Computed values

* A-type lanthanum oxide, iron substituting for lanthanum, charge +2, spin 7/2, about Cs symmetry, nucleus: La with 8 O at 2.35 to 2.85 Å, 4.2 Å from the atom with the most spin: hybrid DFT (HSE06) (remark: hardly checked against measurements for such a metal; the isotropic part lacks core polarization) lanthanum-139 principal hyperfine constant closest to zero -3.25 MHz, middle eigenvalue of the ¹³⁹La hyperfine interaction tensor (ordered by absolute value) -3.45 MHz, largest-magnitude principal value of the ¹³⁹La hyperfine tensor -3.69 MHz
* clean Mo(110), N atom (bonded to 2 H and C, and to Mo of the surface) of intact adsorbed MeNH2, at a coverage of 0.89/nm²: r2SCAN on r2SCAN+rVV10 geometries initial-state Bader charge of N (no core hole) -1.24 e, atoms-in-molecules (AIM) charge on N with the core vacancy present and its charge counted -1.33 e, core-hole-induced increase in the adsorbate's Bader electron count (overestimates CT) 0.47
* MoO2Br2 adsorbed on Si-terminated Mo3Si(110) precovered with 7.4 CH3 per nm², 1.35 nm² cell: rev-vdW-DF2 (remark: this method missed its lab check on clean surfaces; the surface itself rearranges; the layer rearranges into a higher form than its reference, and a lower one may exist; it may split as it lands; the layer has a lower arrangement that the search missed) ΔE_ads relative to the clean surface (positive = weaker adsorption) 2.96 eV
* Sr/Si co-substituted wurtzite GaN with cation-site fractions of 25% Sr and 25% Si, zero stress, one Ga24Sr12Si12N48 special quasirandom structure (SQS): DFT (LDA) (remark: not checked against measurements) longitudinal wave velocity along the c axis at constant electric displacement 7.06 km/s
* clean (010) face of orthorhombic NiSi (Pnma, shortest axis b), C atom (bonded to 3 H and Si; one of 3 alike) of intact adsorbed SiMe3(OH), at a coverage of 0.89/nm²: r2SCAN on r2SCAN+rVV10 geometries (remark: the thin slab distorts; the surface is metastable, as it has a lower form; the hole is probably overscreened in this small cell) atoms-in-molecules (AIM) charge on C with the core vacancy present and its charge counted -1.44 e, core-hole-induced increase in the adsorbate's Bader electron count (overestimates CT) 0.31
* the reaction SiH2F* → SiH2* + F* on Pt(111): optB88-vdW//rev-vdW-DF2 (remark: not checked against measurements) reaction energy at infinite separation of the adsorbed species 1.46 eV
* a Si dangling bond (backed by three O) near the interface of SiO2 on Si0.5Ge0.5(001) strained to Si, 3.6 Å into the amorphous SiO2 from interface 2, total charge 0, reaction: Si• + NH3 → Si-NH2 + H: DFT (r2SCAN) (remark: one path at one site in one model; the bonds that change differ from those named; an end point may not be fully relaxed; more than one step, with one saddle converged; the products have a lower arrangement; only H's modes are counted; not checked against measurements) ΔE_ZPE‡ (forward, H) -0.262 eV, ZPE correction to the forward barrier (D) -0.185 eV, zero-point energy correction to the reverse barrier for hydrogen 0.037 eV, zero-point contribution to the barrier of the back reaction with deuterium 0.026 eV, ΔE_ZPE (reaction, H) -0.299 eV, zero-point vibrational energy (ZPVE) correction to the energy of reaction, deuterium case -0.211 eV
* F-Si(100) surface (2×1, 1 F on each dimer atom), etch step (*Si)2(*SiF)SiF + F(g) → (*Si)2SiF2 + *SiF• (F• breaking the Si-Si dimer bond; biaxially strained by -2%), 1.14 nm² surface cell: r2SCAN+rVV10 change Δp in the outward component of the cell's electric dipole moment from the starting surface to the final state with products adsorbed 0.01 e Å